Simulation summary

| compound | space group | case | method | remark | result |
|---|---|---|---|---|---|
| Sc3InN4 | Pm-3m | at 1.5 GPa | evGW@r2SCAN | - | theoretical direct gap Eg,dir 1.570 eV |
| CsLiPdF6 | P312 | - | hybrid DFT (HSE06) | - | theoretical direct gap Eg,dir 4.748 eV |
| SrYAl4 | I-4m2, no. 119 | - | DFT (PBEsol) | - | volume per atom 24.1 A^3/atom |
| ScRhSe | F-43m, no. 216 | - | DFT (LDA) | - | aggregate compressional wave velocity VP 5.184 km s⁻¹; shear sound speed (polycrystalline) 2.408 km s⁻¹; ΘD (elastic) 310.0 K |
| Pd2Cu2InSn | I4mm | +0.8% biaxial strain in the (110) plane | hybrid DFT (HSE06) | - | density of states N(E) averaged over approximately EF ± 0.2 eV 0.291 states/eV per atom; elastic strain energy 1.440 meV atom⁻¹; mean biaxial stress (tension positive) 1.604 GPa |
| Ta2WB4 | Immm | - | r2SCAN+SOC | - | density of states N(E) averaged over approximately EF ± 0.2 eV 0.292 states/eV per atom |
| TiWPtAl3 | Amm2 | -2% uniaxial strain along [010] | DFT (r2SCAN) | without LO-TO splitting | top zone-centre optical mode 381 cm-1 |
| Ra2TlTaO6 | Fm-3m, no. 225 | - | LAK | - | formation energy -2.66 eV per atom |